Simulation summary

Within r2SCAN, CaNa₂GeCl₆ (space group No. 146) is found to have a static dielectric constant of 14.5.
Within HSE06, ScAlSi (space group P-62m) is found to have a density of states within about 0.2 eV of the Fermi level of 0.339 states/eV per atom.